monoclinic barium aluminum silicide (Ba₂Al₃Si₂) (C2/m, monoclinic) was studied in r2SCAN meta-GGA, where its volume equals 26.7 Å³ per atom.
Within r2SCAN+rVV10, rhombohedral silver tin telluride (Ag₁₂SnTe₇) (R3̄, rhombohedral) is found to have a volume of 24.2 Å³ per atom.
rhombohedral Lu₂CBr₂ (R3̄m, rhombohedral) was studied in r2SCAN+rVV10, where its volume equals 21.9 Å³ per atom.
monoclinic Eu(NH₃)₂Cl₂ (C2/m, monoclinic) was studied in r2SCAN+rVV10, where its volume equals 15.0 Å³ per atom.